Computed values

In the lab, BN (cubic, F-43m) shows an electron affinity of -0.3 eV.
Q: What does r²SCAN+rVV10 give for a 2D slab of hexagonal BN (space group #187) (2 monolayers) (remark: doubtful)?
A: The CBM depth below vacuum is 1.05 eV.

Q: What does PBE+D3(BJ) give for a (11-20)-oriented surface of trigonal ordered ZnS<sub>0.5</sub>Se<sub>0.5</sub> (space group #156) (5.9 Å thick film)?
A: The CBM depth below vacuum is 3.35 eV.